Calculated properties

Crystal & Space group & Case & Functional & Remark & Density of states within about 0.4 eV of the Fermi energy [states/eV per atom] \\
\hline
Ti2CN & Pmm2 & O substituting for C, 25% O & LDA & doubtful & 0.681 \\
niobium molybdenum carbide NbMoC2 & P-3m1 & Vac_Nb^{×} defect, 36 atoms per supercell & r²SCAN & - & 0.553 \\
intermetallic TaW3Mo2 & Cm & Zr_Ta defect, doped with 25% zirconium & r2SCAN+rVV10 & doubtful: the average over energy may be far from the value at the Fermi level itself, and can even change the other way & 0.418 \\
bismuth selenide Bi2Se & I41/amd & Te_Se defect, 1 in every 8 substituted & r²SCAN & - & 0.282 \\